When a sheet of ZrSnSe4 is calculated with r2SCAN meta-GGA (remark: doubtful), the vacuum work function is 6.18 eV.
When a sheet of WTiSe3Te is calculated with r2SCAN meta-GGA (remark: doubtful), the vacuum work function is 5.64 eV.
When a sheet of CuSnO2 (+1.6% uniaxial strain in its plane, at right angles to a shortest lattice vector) is calculated with DFT (PBEsol) (remark: doubtful), the vacuum work function is 5.32 eV.
When a sheet of CoCrO4 is calculated with DFT (PBEsol), the vacuum work function is 7.30 eV.